Simulation summary

PBEsol on r2SCAN geometries gives vacancy-mediated Pd diffusion in orthorhombic MoN in Pnma (substituting for Mo, with an Mo vacancy partner, cell setting b < c < a, rich conditions bounded by the elemental phases or by spontaneous vacancy formation, other compounds neglected) (remark: the same calculation in r2SCAN missed its lab check; the perfect host can distort, which makes this less sure; a structure wasn't relaxed in its final electronic state; diffusion in real samples may be far faster) an activation energy of diffusion with equilibrium vacancies, Mo-rich of 3.78 eV and an activation energy of diffusion with equilibrium vacancies, N-rich of 2.71 eV.
DFT (r2SCAN) predicts that vacancy-mediated Ag diffusion in hexagonal Ti3SiC2 in P6_3/mmc (Si-site substitutional–vacancy pair, vacancy also on the Si site) (remark: this method missed its lab check; diffusion in real samples may be far faster) has an activation energy for diffusion including the vacancy formation energy relative to bulk silicon of 2.71 eV.
PBEsol on r2SCAN geometries gives vacancy-mediated Re diffusion in cubic ScAl in Pm-3m (solute Re substituted for Sc plus an Sc vacancy as the starting pair, whose minimum-energy configuration has Re on the Al site, rich conditions bounded by the pure elements or by vacancies forming spontaneously, ignoring competing phases) (remark: the same calculation in r2SCAN missed its lab check; diffusion in real samples may be far faster) an activation energy of diffusion with equilibrium vacancies, Sc-rich of 2.49 eV and an activation energy of diffusion with equilibrium vacancies, Al-rich of 1.56 eV.
optB86b-vdW on r2SCAN geometries gives vacancy-mediated Pd diffusion in orthorhombic ZrSi2 in Cmcm (replacing Zr, paired with a vacancy on the Zr sublattice, axis lengths c < a < b, element-rich limits from the pure elements or spontaneous vacancy formation, ignoring other compounds) (remark: the same calculation in r2SCAN missed its lab check; diffusion in real samples may be far faster) an activation energy of diffusion with equilibrium vacancies, Zr-rich of 6.94 eV and an activation energy of diffusion with equilibrium vacancies, Si-rich of 4.93 eV.
DFT (r2SCAN) gives vacancy-mediated La diffusion in hexagonal MoC in P-6m2 (at a Mo lattice site with a paired Mo vacancy, rich limits bounded by the pure elements or by spontaneously forming vacancies, no competing compounds included) (remark: this method missed its lab check; diffusion in real samples may be far faster) an activation energy of diffusion with equilibrium vacancies, Mo-rich of 7.61 eV and an activation energy of diffusion with equilibrium vacancies, C-rich of 7.18 eV.
optB86b-vdW on r2SCAN geometries predicts that Be migration by the vacancy mechanism in TiC in Fm-3m (on Ti's site, paired with a vacancy of Ti, rich limits set by the pure elements or spontaneous vacancies, ignoring other compounds) (remark: the same calculation in r2SCAN missed its lab check; a lower path may be missing; may be too low, as another hop didn't converge; diffusion in real samples may be far faster) has an activation energy of diffusion with equilibrium vacancies, Ti-rich of 8.52 eV and an activation energy of diffusion with equilibrium vacancies, C-rich of 7.66 eV.
DFT (r2SCAN) gives vacancy-mediated Pd diffusion in hexagonal MoP in P-6m2 (at a P lattice site with a paired P vacancy, rich limits bounded by the pure elements or by spontaneously forming vacancies, no competing compounds included) (remark: this method missed its lab check; diffusion in real samples may be far faster) an activation energy of diffusion with equilibrium vacancies, Mo-rich of 3.47 eV and an activation energy of diffusion with equilibrium vacancies, P-rich of 4.89 eV.
PBEsol on r2SCAN geometries predicts that vacancy-mediated Al diffusion in orthorhombic TiSi2 in Cmcm (replacing silicon, paired with a silicon vacancy, axes a < c < b, rich limits from the pure elements or spontaneous vacancy formation, competing compounds not considered) (remark: the same calculation in r2SCAN missed its lab check; diffusion in real samples may be far faster) has an activation energy of diffusion with equilibrium vacancies, Ti-rich of 0.82 eV and an activation energy of diffusion with equilibrium vacancies, Si-rich of 1.83 eV.
RPBE on r2SCAN geometries predicts that vacancy-mediated Li diffusion in tetragonal Nb4N3 in I4/mmm (at a Nb lattice site with a paired Nb vacancy, rich limits bounded by the pure elements or by spontaneously forming vacancies, no competing compounds included) (remark: the same calculation in r2SCAN missed its lab check; diffusion in real samples may be far faster) has an activation energy of diffusion with equilibrium vacancies, Nb-rich of 4.68 eV and an activation energy of diffusion with equilibrium vacancies, N-rich of 3.31 eV.
PBEsol on r2SCAN geometries predicts that vacancy-mediated Cr diffusion in orthorhombic Mo2C in Pbcn (replacing molybdenum, paired with a molybdenum vacancy, axes a < c < b, rich limits from the pure elements or spontaneous vacancy formation, competing compounds not considered) (remark: the same calculation in r2SCAN missed its lab check; diffusion in real samples may be far faster) has an activation energy of diffusion with equilibrium vacancies, Mo-rich of 5.59 eV and an activation energy of diffusion with equilibrium vacancies, C-rich of 5.29 eV.
PBEsol on r2SCAN geometries predicts that vacancy-mediated Mg diffusion in cubic AuAl2 in Fm-3m (at an Al lattice site with a paired Al vacancy, rich limits bounded by the pure elements or by spontaneously forming vacancies, no competing compounds included) (remark: the same calculation in r2SCAN missed its lab check; diffusion in real samples may be far faster) has an activation energy of diffusion with equilibrium vacancies, Au-rich of 2.19 eV and an activation energy of diffusion with equilibrium vacancies, Al-rich of 2.87 eV.
DFT (r2SCAN) gives vacancy-mediated Bi diffusion in cubic Al3Sc in Pm-3m (at an Al lattice site with a paired Al vacancy, rich limits bounded by the pure elements or by spontaneously forming vacancies, no competing compounds included) (remark: this method missed its lab check; diffusion in real samples may be far faster) an activation energy of diffusion with equilibrium vacancies, Al-rich of 2.20 eV and an activation energy of diffusion with equilibrium vacancies, Sc-rich of 1.54 eV.
optB86b-vdW on r2SCAN geometries gives vacancy-mediated Rh diffusion in hexagonal WC in P-6m2 (at a W lattice site with a paired W vacancy, rich limits bounded by the pure elements or by spontaneously forming vacancies, no competing compounds included) (remark: the same calculation in r2SCAN missed its lab check; diffusion in real samples may be far faster) an activation energy of diffusion with equilibrium vacancies, W-rich of 9.87 eV and an activation energy of diffusion with equilibrium vacancies, C-rich of 9.38 eV.
RPBE on r2SCAN geometries predicts that vacancy-mediated Mg diffusion in orthorhombic TiSi in Pnma (substituting for Si, with an Si vacancy partner, cell setting b < c < a, rich conditions bounded by the elemental phases or by spontaneous vacancy formation, other compounds neglected) (remark: the same calculation in r2SCAN missed its lab check; an upper bound; diffusion in real samples may be far faster) has an activation energy of diffusion with equilibrium vacancies, Ti-rich of 3.77 eV and an activation energy of diffusion with equilibrium vacancies, Si-rich of 5.25 eV.
PBEsol on r2SCAN geometries gives vacancy-mediated Y diffusion in cubic W in Im-3m (W-site substitutional–vacancy pair, vacancy also on the W site) (remark: the same calculation in r2SCAN missed its lab check on differences between solutes) a diffusion activation energy at the equilibrium vacancy concentration of 4.86 eV and a Q at fixed vacancy concentration of 1.44 eV.
DFT (r2SCAN) gives vacancy-mediated Ti diffusion in cubic OsAl in Pm-3m (at an Al lattice site with a paired Al vacancy, rich limits bounded by the pure elements or by spontaneously forming vacancies, no competing compounds included) (remark: this method missed its lab check; diffusion in real samples may be far faster) an activation energy of diffusion with equilibrium vacancies, Os-rich of 6.80 eV and an activation energy of diffusion with equilibrium vacancies, Al-rich of 7.69 eV.